{"compound": "Mn₃FeCo₄", "space_group": "P4/mmm", "method": "OFR2", "calculated Eg [eV]": 0.00}
{"compound": "InGeO3", "space_group": "P-31m", "method": "HSE06", "calculated Eg [eV]": 2.72}
{"compound": "Fe13Zn3", "space_group": "Pm-3m", "method": "r2SCAN", "calculated Eg [eV]": 0.00}
{"compound": "K₂C₂O₄", "space_group": "Pbam", "method": "HSE06", "calculated Eg [eV]": 4.43}